Calculated properties

dielectric-dependent r²SCAN hybrid on r²SCAN geometries run on Si (Fd-3m), interstitial fluorine atom at a 30° Shockley partial dislocation, Burgers vector 1/6⟨112⟩, line along ⟨110⟩, glide plane (111), core structure: glide set, with its core atoms paired along the line, one defect per 15.4 Å of line (remark: the same calculation in r2SCAN missed its lab check) finished: segregation energy from the bulk (charge state +1) to the dislocation core (charge state -1), Fermi level at mid-gap, sign chosen so that positive means attraction = 0.93 eV
r2SCAN run on SiC (P63mc), B_C at the C core of the basal-plane 30° Shockley partial dislocation, 4H polytype, Burgers vector 1/3⟨1-100⟩, line along ⟨11-20⟩, glide plane (0001), core structure: glide set, with its core atoms paired along the line, one defect per 12.3 Å of line (remark: this method missed its lab check in Si) finished: defect–dislocation binding energy for q = -1, positive for attraction = 0.89 eV, defect–dislocation binding energy for q = +1, positive for attraction = 1.89 eV, defect–dislocation binding energy for q = 0, positive for attraction = 1.46 eV
r2SCAN run on GaAs (F-43m), interstitial Ni at the core of the 90° Shockley partial dislocation with As core atoms, Burgers vector 1/6⟨112⟩, line along ⟨110⟩, glide plane (111), core structure: glide set, with the double-period reconstruction, one defect per 16.0 Å of line (remark: this method missed its lab check in Si; includes the potential of a charged line, which depends on the cell) finished: defect–dislocation interaction energy, attraction counted as positive, Fermi energy 0.2 eV above the valence band edge = 0.85 eV, defect–dislocation interaction energy, attraction counted as positive, Fermi energy 0.82 eV above the valence band edge = 1.99 eV
r2SCAN run on GaN (P63mc), Cr substituting for Ga at a mixed (a+c) threading dislocation, Burgers vector 1/3⟨11-23⟩, line along [0001], glide plane (1-100), lowest core structure found, one defect per 10.4 Å of line (remark: this method missed its lab check in Si; may not be converged with the cell's size; the clean core glided as it trapped holes) finished: defect–dislocation interaction energy, attraction counted as positive, Fermi energy 0.5 eV above the valence band edge = 2.20 eV, defect–dislocation interaction energy, attraction counted as positive, Fermi energy 1.99 eV above the valence band edge = 1.48 eV
PBEsol run on Ru (P63/mmc), substitutional Ir solute on the Ru site at the core of a basal-slip ⟨a⟩ edge dislocation, Burgers vector 1/3⟨11-20⟩, line along ⟨1-100⟩, glide plane (0001), one defect per 9.3 Å of line (remark: the same calculation in r2SCAN missed its lab check in other metals) finished: E_b to the dislocation, positive if attractive = 0.06 eV
r²SCAN on PBEsol geometries run on W (Im-3m), Mo_W at the 71° mixed 1/2⟨111⟩ dislocation, Burgers vector 1/2⟨111⟩, line along ⟨111⟩, glide plane (110), one defect per 8.2 Å of line (remark: this method missed its lab check) finished: E_b to the dislocation, positive if attractive = 0.11 eV
r2SCAN run on Ge (Fd-3m), Co dopant on the Ge lattice site at the Shockley partial with 90° between its line and Burgers vector, Burgers vector 1/6⟨112⟩, line along ⟨110⟩, glide plane (111), core structure: glide set, with the double-period reconstruction, one defect per 16.1 Å of line (remark: this method missed its lab check in Si) finished: segregation energy from the bulk (charge state -2) to the dislocation core (charge state -1), Fermi level at mid-gap, sign chosen so that positive means attraction = 0.71 eV, defect–dislocation binding energy for q = -1, positive for attraction = 0.64 eV, defect–dislocation binding energy for q = -2, positive for attraction = 0.64 eV
PBEsol run on Mo (Im-3m), Al on Mo's site at the 1/2⟨111⟩ screw dislocation, Burgers vector 1/2⟨111⟩, line along ⟨111⟩, one defect per 8.1 Å of line (remark: the same calculation in r2SCAN missed its lab check in other metals) finished: E_b to the dislocation, positive if attractive = 0.34 eV